{"formula": "V5SnC3H", "sg": "Pmn21", "xc": "PBE", "volume [Å³/atom]": 10.5}
{"formula": "Tl2AgSbSe4", "sg": "C2/c", "xc": "HSE06", "calculated band gap [eV]": 0.00}